Calculated properties

## Hf₂SeZr (space group Cmcm)
r²SCAN results
electrons per atom (filled shells, Hf 5d): 3.2
band centre from the Fermi level (filled shells, Hf 5d): -2.08 eV
electrons per atom (filled shells, Zr 4d): 3.1
band centre from the Fermi level (filled shells, Zr 4d): -1.87 eV
electrons per atom (filled shells, Se 4p): 4.3
band centre from the Fermi level (filled shells, Se 4p): -6.12 eV

## Y2ZrCo9 (space group R-3m)
r²SCAN results
electrons per atom (filled shells, Y 4d): 2.4
band centre from the Fermi level (filled shells, Y 4d): -2.47 eV
electrons per atom (filled shells, Zr 4d): 3.1
band centre from the Fermi level (filled shells, Zr 4d): -2.56 eV
electrons per atom (filled shells, Co 3d): 7.8
band centre from the Fermi level (filled shells, Co 3d): -2.56 eV

## Mn₂NNiZn (space group P4/mmm)
r²SCAN results
electrons per atom (filled shells, Mn 3d): 5.6
band centre from the Fermi level (filled shells, Mn 3d): -3.08 eV
electrons per atom (filled shells, Ni 3d): 8.8
band centre from the Fermi level (filled shells, Ni 3d): -1.96 eV
electrons per atom (filled shells, Zn 3d): 10
band centre from the Fermi level (filled shells, Zn 3d): -7.52 eV

## CrVO4-type O₄PTl
r²SCAN results
electrons per atom (filled shells, Tl 6s): 0.7
band centre from the valence band top (filled shells, Tl 6s): -6.31 eV
electrons per atom (filled shells, Tl 6p): 0.7
band centre from the valence band top (filled shells, Tl 6p): -4.51 eV
electrons per atom (filled shells, P 3p): 1.1
band centre from the valence band top (filled shells, P 3p): -5.01 eV